Computed values

formula  symmetry  case  functional  remark  result
diamond(111), with one H on each top C atom  -  ordered monolayer of the alkene C20H40 (C-H* + R-CH=CH2 → C-CH2CH2R*, R = octadecyl), 5.21 molecules per nm², 2 per cell  rev-vdW-DF2  this kind of calculation missed its lab check; such changes were mostly too negative  ΔWF upon coating (vacuum-level offset, band bending not included) -0.46 eV
amorphous 2:1:1 indium-gallium-zinc oxide  -  O atom (neighbours Ga at 1.90 Å (which has 4 O), In at 2.11 Å (5 O), In at 2.21 Å (6 O), Zn at 2.25 Å (5 O); 3.72 Å from the defect) at an O vacancy (charge 0; the missing O was bonded to 2 In, 1 Ga and 1 Zn; nearest metals Ga at 2.2 Å, Zn at 2.2 Å, In at 2.3 Å, In at 2.6 Å and In at 3.0 Å), 1 eV broadening, energy scale calibrated to ZnO's measured peak  LAK with a full core hole on r2SCAN geometries  not checked against measurements; a learned potential made the glass; includes a lasting rearrangement of the glass  oxygen K-edge photoabsorption cross section at peak 1 of 3 1.01 Mb; O K-edge absorption cross section at the 2nd of 3 peaks 0.84 Mb; O K-edge XAS peak height (absolute cross section, 3rd of 3 peaks) 0.45 Mb
HfZrO4  Pc, monoclinic  oxygen–zirconium divacancy, on the O site with 1 Hf + 2 Zr neighbours at a mean 2.11 Å, net spin 0 μB at charge -2 and 1 μB at charge -3  HISS  such values missed their lab check  lattice relaxation energy in charge state -2, starting from the relaxed structure of charge state -3 1.30 eV; dimensionless Huang–Rhys coupling constant S for the defect relaxing in charge state -2 from its charge -3 geometry 38; effective phonon energy ħΩ in charge state -2, along the -2/-3 configuration coordinate 29 meV; lattice relaxation energy in charge state -3, starting from the relaxed structure of charge state -2 1.17 eV; dimensionless Huang–Rhys coupling constant S for the defect relaxing in charge state -3 from its charge -2 geometry 34; effective phonon energy ħΩ in charge state -3, along the -2/-3 configuration coordinate 29 meV
polar orthorhombic (Pca21) ZrO2 with Y on 3.12% of the cation sites, Gd on 3.12% of the cation sites and compensating vacancies on 1.56% of the O sites  -  stress-free, one quasi-random Zr30YGdO63 cell, single domain, axis 1 the long one and 3 along the polarization as counted from fluorite  DFT (LDA)  not checked against measurements  second-order elastic constant C11 380 GPa; second-order elastic constant C22 378 GPa; second-order elastic constant C33 366 GPa; second-order elastic constant C23 130 GPa; second-order elastic constant C13 130 GPa; second-order elastic constant C12 162 GPa
single O vacancy near where Al2O3 meets the As-terminated (001) face of GaAs  -  4.0 Å into the amorphous Al2O3 from interface 1, the upper As-terminated (001) face of GaAs against Al2O3, at a site bonded to 3 Al  HISS  one site in one model; not converged with the cell's size; a lower structure may be missing; the same calculation in HSE06 missed its lab check  (+2/0) charge transition level above the VBM of GaAs 0.24 eV
α-quartz GeO2  P3121, trigonal  fluorine-on-oxygen substitution complexed with a silicon-on-germanium substitution, charge 0, spin 1/2, about C1 symmetry, nucleus: F with 1 Si at 1.60 Å, part of the defect, 2.54 Å from the atom with the most spin  DFT-HSE06  this charge is never the stable one; in a test radical the isotropic part was over 25% off the all-electron value  Fermi contact hyperfine constant for ¹⁹F 645 MHz; anisotropic ¹⁹F hyperfine constant b (A∥ = a + 2b) 87.2 MHz
gas-phase dissociation WO2(NEt2)2 → WO2(NEt2) + NEt2  -  -  B2GP-PLYP-D3(BJ)//ωB97X-D3(BJ)  not checked against measurements  BDE(0 K) 4.08 eV
amorphous In-Ga oxide (In:Ga = 1:1)  -  O atom (bonded to 2 In and 1 Ga; 2.59 Å from the defect) at an O vacancy holding one H (charge -1; as H on metal; the missing O was bonded to 2 In and 2 Ga; nearest metals Ga at 1.9 Å, In at 2.1 Å, In at 2.2 Å, Ga at 2.3 Å and Ga at 3.6 Å)  LAK on r2SCAN geometries  such values missed their lab check; a learned potential made the glass; metals trap two of the electrons, and in HSE06 such forms are almost never as stable as charge +1  nuclear quadrupole coupling constant C_Q of ¹⁷O 5.13 MHz
RuCp2 adsorbed on 4H-SiC(000-1), with one H on each top C atom  -  coverage 1.02 per nm², intact  r2SCAN+rVV10  not checked against measurements  adsorption energy, defined as E(adsorbate/surface) − E(surface) − E(free adsorbate) -0.47 eV
α-cristobalite SiO2(101) with 4.9 Q³ silanols/nm²  -  C atom (in C7H11HfO2; bonded to H, 2 C and Hf; one of 4 alike) of the adsorbed product of the step O-Hf(MeCp)2(OMe)* + H2O → O-Hf(MeCp)(OH)(OMe)* + MeCpH (earlier: Hf(MeCp)2Me(OMe) binds at O-H and loses Me as CH4), coverage 0.61 per nm²  r2SCAN ΔSCF on r2SCAN+rVV10 geometries  not checked against measurements; the product may have lower forms  core-level C 1s binding-energy shift (relative to C bonded to H, 2 C and Hf in gaseous Hf(MeCp)2Me(OMe), a mean over 4 such atoms) 0.63 eV; initial-state part of the C 1s shift (relative to C bonded to H, 2 C and Hf in gaseous Hf(MeCp)2Me(OMe), a mean over 4 such atoms) 0.99 eV; final-state (screening) part of the C 1s shift (relative to C bonded to H, 2 C and Hf in gaseous Hf(MeCp)2Me(OMe), a mean over 4 such atoms) -0.36 eV
α-Al2O3  R-3c  Pt on Al's site, charge -1, spin 1, about C3 symmetry, nucleus: Al with 6 O at 1.84 to 2.01 Å, 2.81 Å from the atom with the most spin, mean of 3 alike  r2SCAN on HSE06 geometries  the isotropic part lacks core polarization  isotropic hyperfine parameter a for ²⁷Al -3.31 MHz; ²⁷Al anisotropic hyperfine constant b (A∥ = a + 2b) 0.64 MHz
Ru(0001), with a quarter layer of O in hcp hollows (2×2)  -  C atom (bonded to 3 H and N; C-N 1.47 Å; one of 3 alike) of intact adsorbed SiH2(NMe2)2, coverage 0.99 per nm²  RPBE ΔSCF on r2SCAN+rVV10 geometries  its lab check passed, but had no case like this; at best metastable, as a reacted form is lower; a bond of the surface opens  C 1s binding energy (referenced to the Fermi level, calibrated to one measured line) 284.80 eV
GaP (F-43m) at 6.25% Ge occupancy of the P site (1.5×10²¹ Ge atoms per cm³)  -  periodic array of neutral dopants, at the undoped r2SCAN lattice, no spin-orbit coupling  TASK on r2SCAN geometries  not checked against measurements  E_VBM − E_F 0.288 eV; depth of E_F below the CB edge 2.405 eV
wurtzite Zn0.67Mg0.33O(0001) sandwiched between short-circuited Ru(0001) electrodes  -  8 cation planes thick, ordered alloy with zigzag chains of the rarer cation, hcp Ru strained to fit the film, abrupt single-domain model, planes counted from the interface that the polarization points away from  r2SCAN+rVV10  not checked against measurements  DOS at the Fermi level in cation layer 1 0.017 per eV per cation; DOS at the Fermi level in cation layer 2 0.0016 per eV per cation; DOS at the Fermi level in cation layer 3 0.00042 per eV per cation; DOS at the Fermi level in cation layer 4 0.00014 per eV per cation; DOS at the Fermi level in cation layer 5 9.4e-05 per eV per cation; DOS at the Fermi level in cation layer 6 0.00039 per eV per cation
amorphous 2:3:1 indium-gallium-zinc oxide  -  O atom (bonded to 4 In; 3.64 Å from the defect) at an O vacancy (charge 0; the missing O was bonded to 2 In, 1 Ga and 1 Zn; nearest metals Zn at 1.6 Å, Ga at 1.7 Å, In at 2.4 Å, In at 2.6 Å and In at 3.5 Å)  LAK on r2SCAN geometries  such values missed their lab check; a learned potential made the glass; the sign means little, as η is near 1  nuclear quadrupole coupling constant C_Q of ¹⁷O 1.55 MHz
substitutional Ru on the Al site at the Σ5(210)[001] symmetric tilt grain boundary of CsCl-type RuAl  -  0.84 solute atoms per nm²  LDA + Landauer transport  the same calculation in r2SCAN missed its lab check on pure metals' clean boundaries; what a magnetic solute adds depends strongly on the functional; the functionals differ on the solute's moment; may not be converged; its magnetic state is unsure  RA of the spin-up channel alone 3.52 fΩ m²; spin-down specific resistance 3.52 fΩ m²
amorphous In-Zn oxide (In:Zn = 5:1)  -  In atom (bonded to 5 O; to 6 O without the defect; 2.63 Å from the defect) at an O vacancy (charge +2; the missing O was bonded to 3 In; nearest metals In at 2.5 Å, In at 2.6 Å, In at 2.6 Å, In at 3.4 Å and In at 3.4 Å)  DFT-r2SCAN  not checked against measurements; a learned potential made the glass; without the cell's charged background, about 0.2 eV higher per unit of positive charge; with the core hole its sign may differ  initial-state In 1s binding energy relative to the average for indium in the defect-free film 0.69 eV; initial-state In 1s core-level binding energy shift relative to the same atom in the defect-free structure 0.43 eV
bare (100) surface of ZrN  -  ordered monolayer of the phosphonic acid C12H27O3P (R-PO(OH)2 → RPO3H* + ½ H2, R = dodecyl), 4.77 molecules per nm², 1 per cell  r2SCAN+rVV10 on rev-vdW-DF2 geometries  not checked against measurements  average reaction energy per adsorbate (uncoated surface and gas as reference, negative = favourable) -5.09 eV; substrate work function before coating 2.29 eV
Ga vacancy near the Al2O3/In0.5Ga0.5As(110) interface  -  9.1 Å into the In0.5Ga0.5As from interface 2, the lower (110) face of In0.5Ga0.5As against Al2O3, at a site bonded to 4 As  DFT-HSE06  one site in one model; one charge is only metastable; the defect moves or rebonds away from this site; this method missed its lab check  (+3/+1) charge transition level above the VBM of In0.5Ga0.5As -0.18 eV; E_CBM(In0.5Ga0.5As) − ε(+3/+1) 0.70 eV; thermodynamic charge-state transition energy (+3/+1) measured from the valence band top of amorphous Al2O3 3.19 eV; separation between the amorphous Al2O3 conduction-band edge and the +3/+1 trap level, E_C − E_t 2.25 eV; (+2/+1) charge transition level above the VBM of In0.5Ga0.5As -0.48 eV; E_CBM(In0.5Ga0.5As) − ε(+2/+1) 0.99 eV
gaseous Al(CF3)  -  name: (trifluoromethyl)aluminium  binary-encounter-Bethe (BEB) theory on G0W0 levels//ωB97X-D3(BJ)  not checked against measurements  electron-impact ionization rate constant (Maxwellian EEDF, T_e = 2 eV) 2.4e-16 m³/s; electron-impact ionization rate constant (Maxwellian EEDF, T_e = 3 eV) 1.7e-15 m³/s; electron-impact ionization rate constant (Maxwellian EEDF, T_e = 5 eV) 1e-14 m³/s; electron-impact ionization rate constant (Maxwellian EEDF, T_e = 10 eV) 5.1e-14 m³/s
cubic Sc2O3  Ia-3  Al on Sc's site next to N on O's site, in its lowest form at each charge  DD-r2SCAN  the supercell may bias an open shell's anisotropy; not checked against measurements  lowest (most negative or least positive) strain derivative of the formation energy among defect orientations, (001) biaxial tension, q = 0 57 meV/%; biaxial strain coefficient of the defect formation energy ((001) plane, tensile positive), highest value over all orientations, charge state 0 110 meV/%; rate of change of the formation energy with uniaxial-stress tensile strain along [110], q = 0, lowest value over orientations 4 meV/%; highest slope of formation energy vs. tensile strain among defect orientations, uniaxial stress along [110], charge 0 43 meV/%
interstitial H in amorphous In-Sn-Zn-O with an In:Sn:Zn atomic ratio of 1:1:1  -  charge -1, with H bonded to Zn at 1.72 Å, In at 1.87 Å, and 2.41 Å from the nearest O  DFT-r2SCAN  a learned potential made the glass; this method's wavenumbers just missed their lab check  highest H vibrational frequency in the harmonic approximation 1467 cm-1; QTAIM charge of H -0.44 e
Pt(001)/P4mm-BaTiO3(001)/Pt(001) junction in short circuit  -  17 cation planes thick, ending in BaO, fcc Pt strained to fit the film, abrupt single-domain model, with Ca in place of all the outermost cations at its top interface, polarized away from the top interface, reached by spontaneous reversal from the opposite polarity, planes counted from the interface that the polarization points away from  r2SCAN+rVV10  not checked against measurements  DOS at the Fermi level in cation layer 7 9.5e-07 per eV per cation; DOS at the Fermi level in cation layer 8 9.8e-06 per eV per cation; DOS at the Fermi level in cation layer 9 6.7e-08 per eV per cation; DOS at the Fermi level in cation layer 10 2.7e-06 per eV per cation; DOS at the Fermi level in cation layer 11 4.3e-08 per eV per cation; DOS at the Fermi level in cation layer 12 2.3e-05 per eV per cation
the reaction CH3CH2OH* → CH3CHOH* + H* on Rh(111) precovered with 3.0 PF3 per nm²  -  1.01 nm² cell  RPBE//rev-vdW-DF2  not checked against measurements  energy change of the surface reaction, each species adsorbed on its own 0.06 eV
an extra F atom in amorphous W2C  -  in one cell, at the highest saddle of the easiest endless path, with nearby atoms W 2.05, W 2.05, W 2.06 Å away, without zero-point energy  PBEsol on rescaled r2SCAN geometries  not checked against measurements; an unconverged hop may be higher; for H in metallic glasses such barriers are mostly above the measured ones; a learned potential made the glass  permeability activation energy E_Φ per atom referenced to F2(g) 1.04 eV
Ga vacancy near the SiO2/GaN(1-100) interface  -  6.2 Å into the GaN from interface 2, at a site bonded to 4 N  DFT-r2SCAN  one site in one model; the same calculation in HSE06 missed its lab check  effective U for charge state -1 0.49 eV; effective U for charge state -2 0.47 eV
reaction MoH2Cp2* → MoHCp2* + H* on Si-terminated Mo5Si3(110)  -  -  harmonic transition-state theory on RPBE//rev-vdW-DF2  -  log₁₀(k_−1/s⁻¹), reverse step, per site with θ = 1 for each reacting adsorbate, T = 300 °C 6.2; base-10 logarithm of the reactive sticking coefficient at 300 °C -6.1
gas-phase dissociative electron attachment e⁻ + Ni(OH)(iPr-amd) → Ni(OH) + iPr-amd⁻  -  iPr-amd: N,N'-diisopropylacetamidinato  ωB97M-V//ωB97X-D3(BJ)  not checked against measurements  thermochemical threshold at 0 K 1.83 eV
gaseous AlMe2(AsH3)⁻  -  singlet, in loosely held pieces, anion of: (arsine)dimethylaluminium  ωB97X-D3(BJ)  -  zero-point energy E_ZP 2.474 eV
reaction Ir(CH2CHCHCH2)(Cp)* → Ir(CH2CHCHCH2)* + (Cp)* on Ir(211)  -  -  optB88-vdW//rev-vdW-DF2  the same calculation in rev-vdW-DF2 missed its lab check; DFT didn't follow the whole path  intrinsic activation energy of the surface step, from the adsorbed reactant 0.02 eV; saddle-point energy with respect to the gaseous reactant -4.27 eV
uncoated rutile-phase TiO2(110)  -  ordered monolayer of the thiol C6HF5S (R-SH → RS* + H*, R = pentafluorophenyl, H* on a surface anion), 2.09 molecules per nm², 2 per cell  rev-vdW-DF2  this kind of calculation missed its lab check; sensitive to the slab's thickness; such changes were mostly too negative  ΔWF upon coating (vacuum-level offset, band bending not included) 0.01 eV
vitreous MgSiO3  -  reaction Mg-O + NH3 → Mg-NH2 + H-O of one molecule with one Mg-O bond, at one 1.88 Å bond picked for a low product, with the attacked Mg bonded to 4 O, and the leaving O to 1 Si and 2 Mg at angles of 118° and 119° to the bond, in the product  r2SCAN+rVV10  a learned potential made the glass; other bonds change too; the attacked bond doesn't fully break  partial charge of the attacked magnesium from Bader analysis 1.70 e; AIM charge on the departing oxygen atom -1.51 e; QTAIM charge of the molecule's N atom -1.51 e; atoms-in-molecules (AIM) net charge of the transferred hydrogen 0.67 e